shorted metal-ferroelectric-metal structure of Pca2_1 Hf$_{0.5}$Zr$_{0.5}$O$_{2}$(111) with Ru(0001) as top and bottom electrodes, 6 cation planes thick, ordered alloy, hcp Ru strained to fit the film, abrupt single-domain model, polarization counted from cubic fluorite, with W in place of the metal of the electrode's first plane at its top interface, polarized toward the top interface, at the interface that the polarization points toward
functional: r2SCAN+rVV10
remark: not checked against measurements; the film became distorted at an interface
Hf(film)–W(electrode) contacts per unit interface area: 17.7 per nm²
closest Hf(film)···W(electrode) contact: 2.91 Å
mean separation of film Hf and electrode W atoms in contact across the interface: 3.30 Å